Simulation summary

Calculations on CuGd2CsS4 in Cmcm, No. 63 with r²SCAN yield a formation energy of -1.9 eV/atom. With r2SCAN+rVV10, we obtain for Zn2Ba2B6O13 in P-1, No. 2 a bulk modulus of 71 GPa. With HSE, we obtain for Bi3SbS6 in P21/m, No. 11 a theoretical least direct gap of 1.63 eV and a theoretical band gap with spin-orbit coupling of 1.20 eV. With r²SCAN, we obtain for Zn2Cu15La2 in R-3m, No. 166 a volume of 14 Å³/atom.